First-principles data

clean GaN(0001)-(2×2) with Ga adatoms, reaction AsH3(g) → AsH2* + H* (dissociative adsorption; AsH2 goes to the Ga rest atom and H to the Ga adatom) at an adatom and the nearest rest atom (bare Ga and bare Ga), 1.05 nm² simulation cell by r²SCAN+rVV10 → length of the new As-Ga bond in the product 2.45 Å, length of the new H-Ga bond in the product 1.82 Å